First-principles data

- rhombohedral Zr$_3$N (space group R$\bar{3}$c, rhombohedral), (10$\bar{1}$0) slab, 8.1 Å thick layer: DFT-HSE06 computed band gap 0.00 eV
- MnPtCuAl, (110) film, about 11 Å thick, with Cd for the outermost Al: DFT-PBEsol computed band gap 0.00 eV
- rhombohedral GeRhTe$_3$ (space group R$\bar{3}$, rhombohedral): HSE06+D3 computed band gap 0.86 eV
- tetragonal EuZn$_2$Ga$_2$ (space group P4/nmm, tetragonal): HISS computed band gap 0.00 eV
- monoclinic HfPt$_2$S$_3$Se$_3$ (space group Cm, monoclinic), freestanding sheet, 2-layer stack: HSE06+D3 computed band gap 1.26 eV
- monoclinic Ag$_3$AuSn (space group Cm, monoclinic): WC computed band gap 0.00 eV
- orthorhombic Cd$_3$Zn$_2$SeTe$_4$ (space group Imm2, orthorhombic): HISS computed band gap 1.87 eV
- monoclinic La$_3$GaO (space group C2/m, monoclinic), (010) slab, 8.7 Å thick layer: DFT-PBEsol computed band gap 0.00 eV
- orthorhombic Hf$_2$RePt (space group Cmmm, orthorhombic): DFT (LDA) computed band gap 0.00 eV
- ordered GaP$_{0.5}$As$_{0.5}$, slab model of the (010) surface, ~14 Å thick ({11-20} of the parent hexagonal lattice): HISS computed band gap 1.34 eV
- monoclinic CoTi$_2$S$_4$ (space group C2/m, monoclinic), (001) slab, 15.3 Å thick layer: HISS computed band gap 0.00 eV
- orthorhombic BeZnS$_2$ (space group Pna2$_1$, orthorhombic), (100) slab, 12.4 Å thick layer: DFT (LDA) computed band gap 3.00 eV
- Fe3As (space group P63/mmc), (10-10) surface, 8.7 Å film: PBEsol+DMFT computed band gap 0.00 eV
- Mn2SnF6 (space group P-31m): PBEsol+DMFT computed band gap 5.11 eV
- orthorhombic NaAlF$_4$ (space group Cmcm, orthorhombic), (110) slab, 10.6 Å thick layer: HSEsol computed band gap 8.33 eV
- GeSbSe (space group C2/m): rev-vdW-DF2 computed band gap 0.00 eV
- Fe2NiAs (space group I4/mmm), (100) surface, 3.5 Å film: DFT-HSE06 computed band gap 0.00 eV
- tetragonal ordered HgSe$_{0.5}$Te$_{0.5}$ (space group I$\bar{4}$2m, tetragonal): vdW-DF3-opt1 computed band gap 0.00 eV
- orthorhombic FeCoNi (space group Pnma, orthorhombic), (001) slab, 3.7 Å thick layer: DFT-HSE06 computed band gap 0.00 eV
- trigonal MoMnGaC (space group P$\bar{3}$m1, trigonal), (11$\bar{2}$0) slab, 5.9 Å thick layer: DFT-PBEsol computed band gap 0.00 eV
- tetragonal Ca$_5$Ag$_4$Zn (space group P4/mmm, tetragonal), (110) slab, 7.8 Å thick layer: DFT-HSE06 computed band gap 0.00 eV
- monoclinic HfZr$_3$Mo$_4$Si$_4$ (space group Pm, monoclinic): DFT-r2SCAN computed band gap 0.00 eV
- CaMg2P2O8 (space group P-3), (10-11) surface, 7.7 Å film: HISS computed band gap 7.00 eV
- orthorhombic CuPdBiSe$_3$ (space group P2$_1$2$_1$2$_1$, orthorhombic): DFT-HSE06 computed band gap 1.16 eV
- Pt8Ga (space group I4/mmm), (100) surface, 8.3 Å film: DFT-PBEsol computed band gap 0.00 eV
- Cd4As5P3 (space group P1): DFT-r2SCAN computed band gap 1.45 eV
- Nb3WCo2 (space group P4/mmm): DFT-HSE06 computed band gap 0.00 eV
- InAu2Sb (space group P4/mmm), (110) surface, 5.6 Å film: HISS computed band gap 0.00 eV
- orthorhombic BaMnF$_4$ (space group Cmc2$_1$, orthorhombic): r²SCAN+rVV10 (remark: not the ground state) computed band gap 2.45 eV
- tetragonal La$_2$YSb$_2$ (space group P4/mbm, tetragonal), (100) slab, 12.5 Å thick layer: DFT-HSE06 computed band gap 0.00 eV
- monoclinic Pb$_6$S$_2$TeSe$_3$ (space group C2, monoclinic): DFT-r2SCAN computed band gap 0.70 eV
- monoclinic Nb$_2$IrS$_6$ (space group C2/m, monoclinic), freestanding sheet, layer number N = 1: rMS-RPBEl computed band gap 0.00 eV